Calculated properties

r2SCAN with spin-orbit coupling, by independent particles and with the shift to HSE06's gap predicts that Cu2BeSiTe4 [I-42m] (gap: HSE06, wavelength: 589, thickness: 500) has a difference in optical absorption threshold between polarizations including spin-orbit interaction of 0.13 eV, an α_SOC(589 nm) of 10.49 per μm, a solar cell efficiency limit η_max at 500 nm absorber thickness including spin-orbit interaction of 16.7 % and an independent-particle electronic dielectric constant ε_∞ with SOC of 9.87.